Simulation summary

r²SCAN with a full core hole run on amorphous InGaZnO4 quenched at 270 K/ps, O atom (neighbours Zn at 1.92 Å (which has 4 O), Ga at 1.99 Å (5 O), In at 2.05 Å (4 O), Zn at 2.14 Å (5 O); 1.76 Å from the defect) at an O vacancy (charge +2; the missing O was bonded to 2 In and 2 Zn; nearest metals Zn at 1.6 Å, Zn at 1.9 Å, In at 2.5 Å, In at 2.6 Å and Ga at 3.0 Å) (remark: such values missed their lab check; a learned potential made the glass; includes a lasting rearrangement of the glass) finished: O K-edge XAS onset shift vs. the same atom in the defect-free structure = -0.44 eV, O K-edge XAS centroid shift vs. the same atom in the defect-free structure = 0.26 eV